VNb₂TaSe₈ [Cmmm] by r²SCAN => electronic density of states near the Fermi level (within about 0.4 eV) 0.511 states/eV per atom, degree of spin polarisation around E_F 28.86 %, highest spin moment of any atom 2.004 Bohr magnetons